First-principles data

compound & space group & system & method & total spin moment per cell [Bohr magnetons] \\
\hline
Ga2GeO5 & Pnnm & Nb substituting for Ge, 1 in 4 & r2SCAN+rVV10 & 0.944 \\